First-principles data

Within ωB97M-V//PBE0-D3(BJ), the gas-phase reaction LaCl3(py) → LaCl3 + pyridine (py: pyridine) (remark: not checked against measurements) is found to have a Gibbs energy of reaction at 700 K and 1 bar of 12 kJ/mol.